DFT results

Compound; Space group; Case; Theory; Remark; Energy of formation [eV/atom]
Al₄P₂AsSb; #8; -; PET-OMAD-S (machine-learned potential); -; -0.38
BaSrTaSnO6; P4mm; 1 + 1 superlattice; SCAN; doubtful: it includes the strain energy of another functional's geometry; -2.83